Calculated properties

formula & system & functional & remark & ¹⁷O quadrupole coupling C_Q (eQV_zz/h) [MHz] \\
\hline
low-density amorphous structure of InGaZnO4 at 5.24 grams per cubic centimetre & O atom (bonded to 1 In, 1 Ga and 2 Zn at 1.87 to 2.19 Å), defect-free, quenched sample 2 & HSE06 on r²SCAN geometries & such values missed their lab check; a learned potential made the glass & -2.40 \\